Calculated properties

* amorphous Na2Si2O5, reaction Na-O + NH3 → Na-NH2 + H-O of one molecule with one Na-O bond, at one 2.28 Å bond picked as typical, with the attacked Na bonded to 5 O, and the leaving O to 1 Si and 3 Na at angles of 86°, 99° and 134° to the bond: transition-state theory on r²SCAN+rVV10 (remark: not checked against measurements; a learned potential made the glass; other bonds change too; includes the molecule's move from another atom, where it may react more easily; no tunnelling or back reaction) log₁₀ A (pre-exponential factor A in s⁻¹, with zero-point correction, 25 °C) 14.2, log₁₀ A (pre-exponential factor A in s⁻¹, with zero-point correction, 400 °C) 13.6, log₁₀ A (pre-exponential factor A in s⁻¹, with zero-point correction, 900 °C) 13.5
* Si28B6P4O75 model of BPSG with three B and two P for every 14 Si, reaction Si-O + HBr → Si-Br + H-O of one molecule with one Si-O bond, for cleavage of one 1.62 Å bond selected for a low transition-state energy, where the attacked Si has 4 O neighbors and the departing O has 2 Si neighbors, with an Si–O–Si angle of 137°: transition-state theory on r²SCAN+rVV10 (remark: not checked against measurements; the glass is a bond-switching model; rough, as the saddle's unstable mode wasn't resolved; no tunnelling or back reaction) log₁₀ A (pre-exponential factor A in s⁻¹, with zero-point correction, 25 °C) 9.5, log10 of the rate constant in s⁻¹ from the pre-reaction complex at 400 °C 0.6, log10(r/s⁻¹) for the per-bond rate r at 400 °C and an equilibrium gas pressure of 1 bar -3.0, log₁₀ A (pre-exponential factor A in s⁻¹, with zero-point correction, 400 °C) 10.2, log10 of the rate constant in s⁻¹ from the pre-reaction complex at 900 °C 4.9, log10(r/s⁻¹) for the per-bond rate r at 900 °C and an equilibrium gas pressure of 1 bar 0.4